DFT results

| compound | symmetry | system | method | surface energy per unit area [J m-2] |
|---|---|---|---|---|
| BaSr3Ti4O12 | P4/mmm | (101)-oriented surface, a half layer of SrO termination above TiO2, SrO, TiO2 and BaO | r2SCAN meta-GGA | 1.20 |
| In6S7 | P21/m | (101)-oriented surface, a half layer of In termination above S | r2SCAN meta-GGA | 0.31 |